Simulation summary

Q: What does HSE06 give for Se on N's site in wurtzite AlN (P63mc) (charge 0, spin 1/2, about Cs symmetry, nucleus: Se with 4 Al at 2.28 to 2.36 Å, part of the defect, 2.36 Å from the atom with the most spin) (remark: the isotropic part lacks core polarization; in a test radical the isotropic part was over 25% off the all-electron value)?
A: The ⁷⁷Se A-tensor principal component of least magnitude is -3.14 MHz, the selenium-77 hyperfine interaction tensor eigenvalue with the second-largest absolute value is -4.04 MHz and the principal value of A(⁷⁷Se) with the largest magnitude is -4.13 MHz.